r2SCAN+rVV10 gives the (001) surface of V2Cl (C222) (11.5 Å film) (remark: doubtful: it includes the strain energy of another functional's geometry) a surface energy of 4.48 J/m².
DFT-LDA gives Mg2GeSiN4 (Pc) a mean electron mass of 0.31 electron masses.
AM05 gives Sn3SiGe4 (P-43m) an energy of formation of 0.05 eV per atom.
DFT (PBEsol) gives MnHgSSe (P3m1) a calculated band gap of 0.00 eV.
BLYP predicts that Al$_2$In$_2$P$_2$AsSb (Pmm2) has an energy of mixing from In4P2AsSb and Al4P2AsSb in the Pmm2 structure of 22.25 meV/atom.
HSE06@PBE predicts that a neutral Si vacancy in orthorhombic tridymite (SiO2) (C2221) (36-atom cell) has a calculated widest gap near the Fermi level of 2.672 eV, a calculated gap between filled and empty levels of 1.997 eV, a net spin moment of the cell of 2 μB and a largest spin moment on one atom of 0.518 μB. Experimentally, undoped SiO2 (phase not stated) has a band gap of 9.0 eV (300 K).
MACE-MPA-0+D3(BJ) (machine-learned potential) gives HfSn$_3$O$_8$ (I-42m) (remark: doubtful: the cell and its end members may not have kept one structure) an energy of mixing from HfO2 and SnO2 in the P42/nmc structure of 12.16 meV/atom.
DFT (PBE) gives Al$_2$InGaN$_4$ (Cm) a volume of 12.2 Å³ per atom.